O vacancy close to the Al0.25Ga0.75N(0001)/Al2O3 interface, depth 3.6 Å in a-Al2O3 from interface 1 with the Ga face (0001) of Al0.25Ga0.75N, site with 3 Al neighbours by DFT (r2SCAN) (remark: one site in one model; a metastable level in HSE06; includes a wider rearrangement of the stack; not converged with the cell's size; a lower structure may be missing; the same calculation in HSE06 missed its lab check) -> +2/+1 CTL relative to the Al0.25Ga0.75N VBM 2.44 eV